Calculated properties

Calculations on the reaction Ru(cymene)(tmm)* → Ru(cyclo[C(CH(CH3)2)CHCHC(CH2)CHCH])(tmm)* + H* on Ru(0001) precovered with 5.0 H per nm² (1.59 nm² cell, cymene: p-cymene, tmm: trimethylenemethane) with harmonic transition-state theory on r2SCAN+rVV10//rev-vdW-DF2 (remark: the same calculation in rev-vdW-DF2 missed its lab check on clean surfaces' barriers; the search may have missed a lower arrangement of the layer; any barrier to entering the layer is left out; may be too fast, as any rise to the separated fragments isn't counted) yield a log10 of the unblocked reaction probability per gas-surface encounter at 300 °C (no blocking by the layer) of 0.0.
Calculations on the reaction Rh(MeCp)(chd)(g) + 24 H2O(g) → Rh(s) + 12 CO2(g) + 63/2 H2(g) (chd: 1,3-cyclohexadiene) with ωB97M(2) with measured sublimation enthalpies (remark: the same calculation in ωB97M-V missed its lab check) yield a reaction enthalpy at 298 K of 9.20 eV.
With r2SCAN+rVV10, we obtain for the ligand transfer O* + SF4 → O-SF3* + F*, which hands F to a top Hf atom (originally bonded to 6 O) on pristine monoclinic HfO₂(-111) (1.31 nm² cell) (remark: not checked against measurements; a lower path may exist; no saddle was found) an energy barrier from the start of the reaction path of 0.00 eV.
Calculations on the gas-phase reaction Zr(NEtMe)4 + H2S → Zr(NEtMe)3(SH) + HNEtMe with r2SCAN-D4//PBE0-D3(BJ) (remark: not checked against measurements) yield a reaction enthalpy at 298 K of -53.6 kJ mol⁻¹.
Calculations on CH₂CHC* → CHCHC* + H* on Si-terminated HfSi(210) (b < c < a) with RPBE//rev-vdW-DF2 (remark: not checked against measurements) yield an energy of reaction with all species adsorbed separately of 0.43 eV.
Calculations on substitutional Si on the Ca sublattice paired with a single Ca vacancy in orthorhombic CaSi (Cmcm) with GGA-PBEsol (remark: not checked against measurements) yield an Eb (positive = bound) for Ca vacancy and Si on Ca's site of 0.14 eV.
With scalar-relativistic PBE0, we obtain for an isolated pair of neutral Nb and Pd atoms (lowest electronic state found, classical scattering by the repulsive part of the potential, by centre-of-mass energy) (remark: not checked against measurements) a σm at 100 eV of 4.57 Å², a σm at 300 eV of 3.03 Å², a σm at 1000 eV of 1.78 Å² and a σm at 3000 eV of 0.955 Å².
With rev-vdW-DF2//r2SCAN+rVV10, we obtain for the reaction PH3(g) → PH2* + H* (dissociative adsorption; PH2 goes to the Si atom and H to the C atom) at an atom of a step's edge and a top atom bonded to it (bare Si and bare C) on otherwise H-covered 4H-SiC(000-1) with bilayer steps (2.62 nm² cell) (remark: r2SCAN+rVV10 missed its lab check on barriers) an activation energy from the adsorbed state of 0.56 eV, a ΔE‡ measured from the infinitely separated reactants of -0.16 eV and a reverse barrier height Eb,rev of 2.60 eV.
With HSE06 on r2SCAN geometries, we obtain for an O atom (of a hydroxyl; neighbours Zn at 1.88 Å (which has 4 O), In at 2.20 Å (6 O); H at 0.997 Å; 1.0 Å from the defect) at an O vacancy holding two H (charge +2; as one H on metal and a hydroxyl; the missing O was bonded to 1 In, 1 Ga and 2 Zn; nearest metals Ga at 1.9 Å, Zn at 2.1 Å, Zn at 2.5 Å, In at 2.6 Å and Ga at 3.5 Å) in amorphous InGaZnO4 (cooled at 3 K/ps) (remark: such values missed their lab check; a learned potential made the glass; includes a lasting rearrangement of the glass) an electric quadrupole coupling constant C_Q of the O-17 nucleus of -4.24 MHz and a ηQ of 0.62.
With binary-encounter-Bethe (BEB) theory on Hartree-Fock orbitals with an ωB97M-V threshold, we obtain for gaseous Ta(allyl)Cl4 (name: (allyl)tetrachlorotantalum) (remark: not checked against measurements; Hartree-Fock's electronic state may differ from DFT's) an electron collisional ionisation rate coefficient in a Maxwellian plasma with kT_e = 2 eV of 3.9e-16 m³/s, an electron collisional ionisation rate coefficient in a Maxwellian plasma with kT_e = 3 eV of 3.7e-15 m³/s, an electron collisional ionisation rate coefficient in a Maxwellian plasma with kT_e = 5 eV of 2.7e-14 m³/s and an electron collisional ionisation rate coefficient in a Maxwellian plasma with kT_e = 10 eV of 1.5e-13 m³/s.
With rev-vdW-DF2//r2SCAN+rVV10, we obtain for bis(ethylcyclopentadienyl)ruthenium adsorbed on amorphous Si3N4 with 4.3 NH2 and 4.3 NH per nm² (1.16 nm² cell) (remark: not checked against measurements; crowded by its periodic images; one patch of a glass that a learned potential made; the slab has a lower form) a molecular adsorption energy (negative if bound) of -0.80 eV.
With PBEsol on r2SCAN geometries, we obtain for Pd migration by the vacancy mechanism in RuAl (Pm-3m) (on Ru's site, paired with a vacancy of Ru) (remark: not checked against measurements; activation energies built on it missed their lab check) an activation energy for migration in three dimensions of 2.46 eV and a highest transition-state energy among the impurity hops, referenced to the ground-state impurity–vacancy complex of 2.10 eV.